We ran MACE-MPA-0+D3(BJ) (machine-learned potential) on Al2 Ga1 La1 O6 (space group R3) (remark: without LO-TO splitting) and found that its top zone-centre optical mode is 735 cm-1. When CaMg2Sb2 (space group P-3m1) (+2.4% uniaxial strain along [1-100]) is calculated with DFT-PBE (remark: without LO-TO splitting), the top zone-centre optical mode is 238 cm-1. When GeSi2O6 (space group C2) is calculated with DFT-r2SCAN (remark: without LO-TO splitting), the top zone-centre optical mode is 1121 cm-1. When Ni3AuSn2 (space group P-3m1) is calculated with MACE-MPA-0 (machine-learned potential) (remark: without LO-TO splitting), the top zone-centre optical mode is 187 cm-1. We ran DFT-PBEsol on YAlN2 (space group R-3m) (remark: without LO-TO splitting) and found that its top zone-centre optical mode is 622 cm-1. When In4SbP3 (space group P-43m) is calculated with DFT (LDA) (remark: without LO-TO splitting), the top zone-centre optical mode is 304 cm-1. When B1 Ga1 In1 N3 (space group Cm) is calculated with PET-OMAD-S+D3(BJ) (machine-learned potential) (remark: without LO-TO splitting), the top zone-centre optical mode is 936 cm-1. When Ge3 Si8 Sn1 (space group P3m1) is calculated with GFN1-xTB (tight binding) (remark: without LO-TO splitting), the top zone-centre optical mode is 461 cm-1.